Simulation summary

* ordered W0.5Mo0.5Si (space group P4mm), (110) surface plane, 8.9 Å film: HSE06 (remark: doubtful: it includes the strain energy of another functional's geometry) surface energy σ 2.46 J/m2
* GaPt2YSi (space group P4/nmm), (100) surface plane, 4.1 Å film: PBEsol surface energy σ 1.43 J/m2
* Sn2AgSb (space group R-3m), (11-20) surface plane, 6.3 Å film: HSE06 (remark: doubtful: it includes the strain energy of another functional's geometry) surface energy σ 0.46 J/m2
* GaPt6Ba2As (space group R-3m), (11-20) surface plane, 10.0 Å film: HSE06 (remark: doubtful: it includes the strain energy of another functional's geometry) surface energy σ 0.94 J/m2
* IrRuO4 (space group I4_1md), (110) surface plane, 8.9 Å film: r²SCAN surface energy σ 2.16 J/m2
* Y5SiSe5 (space group C2/m), (100) surface plane, 12.1 Å film: HSE12 (remark: doubtful: it includes the strain energy of another functional's geometry) surface energy σ 1.25 J/m2
* AgAu3Sn (space group C2/c), (110) surface, 9.1 Å film: optB88-vdW (remark: doubtful: it includes the strain energy of another functional's geometry) surface energy σ 0.91 J/m2
* Mo3Ta2 (space group P4/mmm), (110) surface plane, 4.5 Å film: r2SCAN+SOC (remark: doubtful: it includes the strain energy of another functional's geometry) surface energy σ 2.99 J/m2